Simulation summary

formula & space group & functional & harmonic average of the effective mass of holes over crystal directions [m_e] \\
\hline
Ga$_{3}$ScO$_{6}$ & R$\bar{3}$ & DFT-PBE & 1.952 \\